{"formula": "TaRuO4", "sg": "I41md", "case": "(110) surface, 7.2 Å film", "xc": "r2SCAN meta-GGA", "work function [eV]": 6.19}
{"formula": "(010)-oriented Ag3O4 surface", "sg": "#14", "case": "9.2 Å thick film", "xc": "DFT-LDA", "work function [eV]": 6.49}